Simulation summary

r²SCAN + SOC run on Ag2 Si1 Sn1 Te4 (Fmm2) (remark: The undoped crystal's own electrons and holes change the coefficient by 10 μV/K or more up to 10¹⁸ per cm³ at 600 K and up to 10¹⁹ at 900 K, and the second set's often at heavier doping and lower temperature too. Those values, of which some even have their sign reversed, hang on the gap, and on giving electrons and holes the same relaxation time. r2SCAN usually makes a gap too narrow. HSE06 gives these bands a gap of 0.70 eV) finished: conductivity-to-relaxation-time ratio (undoped, c direction, 300 K) = 0.00030 ×10¹⁸ per Ω m s, conductivity-to-relaxation-time ratio (undoped, c direction, 600 K) = 0.052 ×10¹⁸ per Ω m s, conductivity-to-relaxation-time ratio (undoped, c direction, 900 K) = 0.36 ×10¹⁸ per Ω m s
r²SCAN and HSE06 run on LiPdGaF₆ (lithium palladium gallium fluoride) (P-31c) finished: static dielectric constant = 6.0
r2SCAN meta-GGA run on La₃Ga₅TaO₁₄ (lanthanum gallium tantalum oxide) (P321) (remark: has imaginary modes; may be too low, without LO-TO splitting) finished: highest phonon frequency ω_max = 729 1/cm
r²SCAN + SOC run on BaGe2As2 (P42mc), holes (remark: The undoped crystal's own electrons and holes change the coefficient by 10 μV/K or more up to 10¹⁸ per cm³ at 600 K and up to 10¹⁹ at 900 K, and the second set's often at heavier doping and lower temperature too. Those values hang on the gap, and on giving electrons and holes the same relaxation time. r2SCAN usually makes a gap too narrow. HSE06 gives these bands a gap of 0.69 eV) finished: peak τ-scaled power factor σS²/τ at 300 K = 2.1 ×10¹⁰ W/(m K² s), peak τ-scaled power factor σS²/τ at 600 K = 5.6 ×10¹⁰ W/(m K² s), peak τ-scaled power factor σS²/τ at 900 K = 9.6 ×10¹⁰ W/(m K² s)
r2SCAN meta-GGA run on AlTa2O6 (P42/mnm) finished: average on-site force constant of Al = 279 N/m, average on-site force constant of Ta = 430 N/m, average on-site force constant of O = 240 N/m
r²SCAN + SOC run on Ba4 C4 F2 Mg1 N8 (P2₁/c), conduction-band electrons finished: S at carrier concentration 1e+18 cm⁻³ and T = 300 K = -613 μV/K, S at carrier concentration 1e+19 cm⁻³ and T = 300 K = -415 μV/K, S at carrier concentration 1e+20 cm⁻³ and T = 300 K = -223 μV/K, S at carrier concentration 1e+21 cm⁻³ and T = 300 K = -75 μV/K
r2SCAN meta-GGA run on Ca3Fe2N4 (Imm2) finished: F_vib(50 K) = 61 meV per atom, F_vib(100 K) = 60 meV per atom, F_vib(200 K) = 49 meV per atom, F_vib(298 K) = 30 meV per atom, F_vib(600 K) = -65 meV per atom, F_vib(1000 K) = -246 meV per atom
r2SCAN meta-GGA run on AsP2O7 (P1) finished: max. longitudinal piezo coefficient e = 1.25 C/m², maximum d33 over all directions = 10.6 pC/N, maximum piezoelectric strain constant in shear = 20.9 pC/N, magnitude of the piezoelectric charge constant under hydrostatic pressure = 9.6 pC/N, largest longitudinal open-circuit electric field per unit uniaxial stress = 124 mV m/N, highest electromechanical coupling constant K² (thickness mode) = 11.2 %
r²SCAN+rVV10 run on BaTeF (C2/m) finished: one-dimensional rms displacement of Ba atoms at 298 K = 0.109 Å, one-dimensional rms displacement of Te atoms at 298 K = 0.120 Å, one-dimensional rms displacement of F atoms at 298 K = 0.124 Å
r²SCAN + SOC run on HoP (holmium phosphide) (Fm-3m), valence-band holes (remark: The undoped crystal's own electrons and holes change the coefficient by 10 μV/K or more up to 10²⁰ per cm³ at 300 K, up to 10²¹ at 600 K and up to 10²¹ at 900 K, and the second set's often at heavier doping and lower temperature too. Those values, of which some even have their sign reversed, hang on the overlap, and on giving electrons and holes the same relaxation time. r2SCAN can close a real gap. In the DFT code and without spin-orbit coupling, HSE06 gives these bands no gap) finished: S at carrier concentration 1e+18 cm⁻³ and T = 600 K = -9 μV/K, S at carrier concentration 1e+19 cm⁻³ and T = 600 K = -9 μV/K, S at carrier concentration 1e+20 cm⁻³ and T = 600 K = -6 μV/K, S at carrier concentration 1e+21 cm⁻³ and T = 600 K = 19 μV/K
r2SCAN meta-GGA run on HoNi₄As₂ (holmium nickel arsenide) (P4₂/mnm) finished: energy of the highest-frequency phonon mode = 35 meV
r²SCAN+rVV10 run on Al2 S1 Se2 (I4₁md), for T = 300 K finished: κL along a in a single 100 nm grain = 2.6 W/m-K, grain-interior phonon thermal conductivity parallel to b at 100 nm grain size = 2.6 W/m-K, grain-interior phonon thermal conductivity parallel to c at 100 nm grain size = 1.8 W/m-K
r2SCAN meta-GGA run on InAl₂P₃ (indium aluminum phosphide) (Cc) (remark: signs depend on the cell's orientation) finished: lattice-mediated part of the Pockels coefficient r33 = 0.42 pm/V, lattice-mediated part of the Pockels coefficient r21 = 0.28 pm/V, lattice-mediated part of the Pockels coefficient r62 = 0.32 pm/V, lattice-mediated part of the Pockels coefficient r11 = -0.36 pm/V, lattice-mediated part of the Pockels coefficient r51 = -0.21 pm/V, lattice-mediated part of the Pockels coefficient r42 = -0.23 pm/V
r2SCAN meta-GGA run on ZnInF6 (R-3) finished: mean phonon frequency = 251 1/cm, first-moment Debye temperature = 482 K, maximum phonon gap = 0 1/cm, energy of zero-point lattice vibrations = 46.7 meV per atom, cv at 298 K = 0.587 J g⁻¹ K⁻¹
r2SCAN meta-GGA run on Er1 Na1 O8 S2 (P2₁/m) finished: static dielectric constant = 7.1
r²SCAN+U run on Ag₂NiPdO₄ (silver nickel palladium oxide) (P2/m), for T = 600 K finished: lattice thermal conductivity along the a axis = 6.7 W/m-K, phonon thermal conductivity along b = 11 W/m-K, c-axis lattice thermal conductivity = 11 W/m-K